{"formula": "monoclinic WSSe", "sg": "Cm, #8", "case": "2D sheet, 1 layer", "xc": "r²SCAN+D3(BJ)", "avg. NN distance rNN [angstrom]": 2.452, "vertical distance between the top and bottom atoms [angstrom]": 3.455, "cell parameter a [angstrom]": 3.237, "b-axis lattice constant [angstrom]": 28.00}
{"formula": "Co2PdNi", "sg": "R-3m", "case": "(11-20) surface, 5.1 Å film", "xc": "PBEsol", "E_vac − EF [eV]": 4.68}